crystal	symmetry	system	theory	remark	surface energy σ [J/m2]
orthorhombic Hf2CSi(100)	Pmn2_1	4.8 Å thick layer	r²SCAN+rVV10+SOC	doubtful: it includes the strain energy of another functional's geometry	2.7